DFT results

When N/Ge(100), coverage 6.3 N nm⁻², adsorbed on the clean p(2×2) buckled-dimer reconstruction (1.28 nm^2 surface supercell) is calculated with r2SCAN+rVV10 (remark: a rebuilt layer, which a real surface needn't reach), the mean net atomic charge (Bader) before modification, surface Ge that gains 2 added N neighbours is 0.00 e, the mean atoms-in-molecules (AIM) Bader charge after the modification for surface Ge having 2 added N in its coordination shell is 1.02 e, the mean Ge–Ge back-bond length before modification, for back bonds that stay intact, surface Ge bonded to 2 of the added N is 2.498 angstrom and the average backbond length to Ge after the modification for surface Ge bound to 2 of the added N (intact backbonds only) is 2.486 angstrom.

We ran r2SCAN+rVV10 on initially clean GaN(10-10) with 6.1 adsorbed HF molecules per nm² (0.99 nm^2 surface supercell) and found that its mean net atomic charge (Bader) before modification, surface Ga that gains 1 added F neighbours is 1.55 e, its mean atoms-in-molecules (AIM) Bader charge after the modification for surface Ga having 1 added F in its coordination shell is 1.80 e, its average backbond length to N before the modification for surface Ga bound to 1 of the added F (intact backbonds only) is 1.867 angstrom and its mean bond distance from surface Ga carrying 1 added F to its back-bonded N neighbours, intact bonds, after modification is 1.938 angstrom.

We ran r2SCAN+rVV10 on initially clean amorphous HfO2 with 5.0 O atoms per nm² each replaced by 2 F (1.20 nm^2 surface supercell) (remark: a rebuilt layer, which a real surface needn't reach; one patch of a glass that a learned potential made) and found that its mean net atomic charge (Bader) before modification, surface Hf that gains 2 added F neighbours is 2.67 e, its mean atoms-in-molecules (AIM) Bader charge after the modification for surface Hf having 2 added F in its coordination shell is 2.77 e, its average backbond length to O before the modification for surface Hf bound to 2 of the added F (intact backbonds only) is 2.162 angstrom and its mean bond distance from surface Hf carrying 2 added F to its back-bonded O neighbours, intact bonds, after modification is 2.144 angstrom.

When a rearranged form of amorphous Si3N4 with F and NH, after replacing 2.6 N per nm² by 3 F each (1.16 nm² cell) is calculated with r2SCAN+rVV10 (remark: a rebuilt layer, which a real surface needn't reach; one patch of a glass that a learned potential made), the mean net atomic charge (Bader) before modification, surface Si that gains 1 added F neighbours is 3.22 e, the mean atoms-in-molecules (AIM) Bader charge after the modification for surface Si having 1 added F in its coordination shell is 3.28 e, the average backbond length to N before the modification for surface Si bound to 1 of the added F (intact backbonds only) is 1.739 angstrom and the mean bond distance from surface Si carrying 1 added F to its back-bonded N neighbours, intact bonds, after modification is 1.710 angstrom.

We ran r2SCAN+rVV10 on HCl/TiO2(110) (rutile, 7.8 molecules nm⁻² adsorbed on the clean surface) (1.15 nm^2 surface supercell) (remark: a rebuilt layer, which a real surface needn't reach; sensitive to the slab's thickness) and found that its mean net atomic charge (Bader) before modification, surface Ti that gains 1 added Cl neighbours is 2.33 e, its mean atoms-in-molecules (AIM) Bader charge after the modification for surface Ti having 1 added Cl in its coordination shell is 2.32 e, its average backbond length to O before the modification for surface Ti bound to 1 of the added Cl (intact backbonds only) is 1.961 angstrom and its mean bond distance from surface Ti carrying 1 added Cl to its back-bonded O neighbours, intact bonds, after modification is 1.955 angstrom.

We ran r2SCAN+rVV10 on AlN(0001) with 75% of the surface Al atoms terminated by NH2 and 25% by NH3, after replacement of 3.0 NH2/nm² with Cl (1.00 nm^2 surface supercell) (remark: the polar slab has an unscreened field) and found that its mean net atomic charge (Bader) before modification, surface Al that gains 1 added Cl neighbours is 2.50 e, its mean atoms-in-molecules (AIM) Bader charge after the modification for surface Al having 1 added Cl in its coordination shell is 2.49 e, its average backbond length to N before the modification for surface Al bound to 1 of the added Cl (intact backbonds only) is 1.899 angstrom and its mean bond distance from surface Al carrying 1 added Cl to its back-bonded N neighbours, intact bonds, after modification is 1.879 angstrom.

When HBr-adsorbed a-InGaZnO4 (12.0 HBr/nm², initially bare surface) (1.16 nm^2 surface supercell) is calculated with r2SCAN+rVV10 (remark: a rebuilt layer, which a real surface needn't reach; one patch of a glass that a learned potential made), the mean net atomic charge (Bader) before modification, surface In that gains 1 added Br neighbours is 1.92 e, the mean atoms-in-molecules (AIM) Bader charge after the modification for surface In having 1 added Br in its coordination shell is 1.80 e, the average backbond length to O before the modification for surface In bound to 1 of the added Br (intact backbonds only) is 2.097 angstrom and the mean bond distance from surface In carrying 1 added Br to its back-bonded O neighbours, intact bonds, after modification is 2.083 angstrom.

We ran r2SCAN+rVV10 on N-covered Cu(111) at a coverage of 4.6 N atoms/nm², starting from the clean surface (0.66 nm^2 surface supercell) (remark: a rebuilt layer, which a real surface needn't reach) and found that its mean net atomic charge (Bader) before modification, surface Cu that gains 1 added N neighbours is -0.03 e, its mean atoms-in-molecules (AIM) Bader charge after the modification for surface Cu having 1 added N in its coordination shell is 0.24 e, its mean Cu–Cu back-bond length before modification, for back bonds that stay intact, surface Cu bonded to 1 of the added N is 2.512 angstrom and its average backbond length to Cu after the modification for surface Cu bound to 1 of the added N (intact backbonds only) is 2.527 angstrom.